First-principles data

lanthanum iron nickel germanide LaFeNi8Ge4 (Fmm2, no. 42) by r²SCAN => mean formation energy of a set of vacancies 0.70 eV
SrSi2 (P4332) by r²SCAN => mean formation energy of a set of vacancies 1.10 eV
Zr2Cu2Al (Cmmm) by r²SCAN => mean formation energy of a set of vacancies 1.78 eV
intermetallic MnCo2Ga3 (P4/mmm, no. 123) by r²SCAN => mean formation energy of a set of vacancies 0.35 eV
scandium copper antimonide Sc5Cu2Sb (I4/mcm, no. 140) by r²SCAN => mean formation energy of a set of vacancies 1.61 eV
Ca6Ir2In (Immm) by r²SCAN => mean formation energy of a set of vacancies 0.69 eV
A15 V3Si (Pm-3n) by r²SCAN => mean formation energy of a set of vacancies 2.39 eV
CrCuAl (P4/nmm) by r²SCAN => mean formation energy of a set of vacancies 0.75 eV
intermetallic ScMg2Cu (I4/mmm, no. 139) by r²SCAN => mean formation energy of a set of vacancies 1.25 eV
triiron aluminide (Fe3Al) (Fm-3m, no. 225) by r²SCAN => mean formation energy of a set of vacancies 0.43 eV
barium aluminum germanide BaAl2Ge2 (Pnma, no. 62) by r²SCAN => mean formation energy of a set of vacancies 1.82 eV
intermetallic LaGa2Al2 (I4/mmm, no. 139) by r²SCAN => mean formation energy of a set of vacancies 0.91 eV